DFT results

Calculations on GaAl2Te3 (space group C2/m) with r²SCAN+rVV10 yield a shear modulus G of 14 GPa and a Young's modulus E of 34 GPa. With r²SCAN+U, we obtain for orthorhombic Rb₂CrO₃ (space group Cmcm) a shear modulus G of 16 GPa and a Young's modulus E of 43 GPa.